Simulation summary

a-InGaZnO4 obtained at a quenching rate of 270 K ps⁻¹, O atom (bonded to 2 In and 2 Zn; to 3 In and 1 Zn without the defect; 3.96 Å from the defect) at an O vacancy holding two H (charge 0; as two H on metals; the missing O was bonded to 2 In and 1 Ga; nearest metals Ga at 1.8 Å, In at 2.3 Å, Zn at 2.8 Å, In at 2.9 Å and Zn at 3.5 Å); HSE06 on r²SCAN geometries (remark: such values missed their lab check; a learned potential made the glass; includes a lasting rearrangement of the glass); ¹⁷O NMR quadrupolar coupling parameter C_Q: -3.21 MHz